formula  symmetry  system  theory  result
Hf2NbCr2N5  R3m  ε_biax = -2% in the (0001) plane  LDA  calculated bandgap 0.0 eV
ordered Ga0.875Al0.125Sb  Pmm2  ε_biax = -2.4% in the (001) plane  LDA  V/N 27 Å^3/atom